Simulation summary

gas-phase ligand exchange CoCl2 + Al(N(CH3)2)3 → Co(N(CH3)2)Cl + Al(N(CH3)2)2Cl by transition-state theory with Eckart tunneling on ωB97M-V//ωB97X-D3(BJ) (remark: not checked against measurements; in ωB97M-V at 300 °C it's limited by collisions, so only an upper bound; part of the path wasn't followed, so the barrier may be higher; overstated, as the saddle lies below the reactants; the pair may be trapped as a complex) => log10 k at 100 °C (high-pressure limit, k in cm³ molecule⁻¹ s⁻¹) -9.6, log10 k at 200 °C (high-pressure limit, k in cm³ molecule⁻¹ s⁻¹) -9.5, log10 k at 300 °C (high-pressure limit, k in cm³ molecule⁻¹ s⁻¹) -9.5, log10 k at 400 °C (high-pressure limit, k in cm³ molecule⁻¹ s⁻¹) -9.5
the gas-phase protolysis SiH2I2 + HN(CH3)2 → SiHI2N(CH3)2 + H2 by transition-state theory with Eckart tunneling on ωB97M-V//ωB97X-D3(BJ) (remark: this method missed its lab check on rates) => log10 k at 100 °C (high-pressure limit, k in cm³ molecule⁻¹ s⁻¹) -30.2, log10 k at 200 °C (high-pressure limit, k in cm³ molecule⁻¹ s⁻¹) -27.1, log10 k at 300 °C (high-pressure limit, k in cm³ molecule⁻¹ s⁻¹) -25.0, log10 k at 400 °C (high-pressure limit, k in cm³ molecule⁻¹ s⁻¹) -23.5
exchange reaction Sn(C2H5)(CH3)3(g) + Zn(C2H5)2(g) → Sn(C2H5)2(CH3)2(g) + Zn(C2H5)(CH3)(g) by transition-state theory with Eckart tunneling on PW6B95-D3(BJ)//ωB97X-D3(BJ) (remark: not checked against measurements) => log10 k at 100 °C (high-pressure limit, k in cm³ molecule⁻¹ s⁻¹) -34.5, log10 k at 200 °C (high-pressure limit, k in cm³ molecule⁻¹ s⁻¹) -30.6, log10 k at 300 °C (high-pressure limit, k in cm³ molecule⁻¹ s⁻¹) -28.1, log10 k at 400 °C (high-pressure limit, k in cm³ molecule⁻¹ s⁻¹) -26.3
gas-phase protolysis RuCp2 + HBr → RuCpBr + CpH by transition-state theory with Eckart tunneling on PBE0-D3(BJ)//ωB97X-D3(BJ) (remark: the same calculation in ωB97M-V missed its lab check on rates) => log10 k at 100 °C (high-pressure limit, k in cm³ molecule⁻¹ s⁻¹) -30.5, log10 k at 200 °C (high-pressure limit, k in cm³ molecule⁻¹ s⁻¹) -26.3, log10 k at 300 °C (high-pressure limit, k in cm³ molecule⁻¹ s⁻¹) -23.9, log10 k at 400 °C (high-pressure limit, k in cm³ molecule⁻¹ s⁻¹) -22.2
gas-phase oxidative addition Rh(EtCp) + HF → RhH(EtCp)F by transition-state theory with Eckart tunneling on PBE0-D3(BJ)//ωB97X-D3(BJ) (remark: the same calculation in ωB97M-V missed its lab check on rates; needs a change of spin, so may be far slower; another path, which needs no crossing of spins, may set the rate; may be far slower at low pressure) => log10 k_HPL (singlet pathway, T = 100 °C, k in cm³/molecule/s) -15.8, log10 k_HPL (singlet pathway, T = 200 °C, k in cm³/molecule/s) -15.4, log10 k_HPL (singlet pathway, T = 300 °C, k in cm³/molecule/s) -15.1, log10 k_HPL (singlet pathway, T = 400 °C, k in cm³/molecule/s) -14.8
gas-phase addition reaction of MoO2Cl2 with HCOOH giving MoO(HCOO)(OH)Cl2 by transition-state theory with Eckart tunneling on PBE0-D3(BJ)//ωB97X-D3(BJ) (remark: not checked against measurements; may be far slower at low pressure) => log10 k at 100 °C (high-pressure limit, k in cm³ molecule⁻¹ s⁻¹) -16.8, log10 k at 200 °C (high-pressure limit, k in cm³ molecule⁻¹ s⁻¹) -16.5, log10 k at 300 °C (high-pressure limit, k in cm³ molecule⁻¹ s⁻¹) -16.2, log10 k at 400 °C (high-pressure limit, k in cm³ molecule⁻¹ s⁻¹) -16.0
reaction of SiH3F with H2 to form SiH4 and HF in the gas phase by transition-state theory with Eckart tunneling on PW6B95-D3(BJ)//ωB97X-D3(BJ) (remark: the same calculation in ωB97M-V missed its lab check on rates) => log10 k at 100 °C (high-pressure limit, k in cm³ molecule⁻¹ s⁻¹) -44.9, log10 k at 200 °C (high-pressure limit, k in cm³ molecule⁻¹ s⁻¹) -37.8, log10 k at 300 °C (high-pressure limit, k in cm³ molecule⁻¹ s⁻¹) -33.2, log10 k at 400 °C (high-pressure limit, k in cm³ molecule⁻¹ s⁻¹) -29.9
gas-phase reaction Mo(MeCp)(CO)(NO) + C6H5OH → MoH(OC6H5)(MeCp)(CO)(NO), second reactant: a molecular model of a phenolic hydroxyl; surface modeled: an oxidised carbon mask, or a resist by transition-state theory with Eckart tunneling on ωB97M-V//ωB97X-D3(BJ) (remark: not checked against measurements; overstated, as the saddle lies below the reactants) => log10 k at 100 °C (high-pressure limit, k in cm³ molecule⁻¹ s⁻¹) -14.8, log10 k at 200 °C (high-pressure limit, k in cm³ molecule⁻¹ s⁻¹) -15.1, log10 k at 300 °C (high-pressure limit, k in cm³ molecule⁻¹ s⁻¹) -15.3, log10 k at 400 °C (high-pressure limit, k in cm³ molecule⁻¹ s⁻¹) -15.4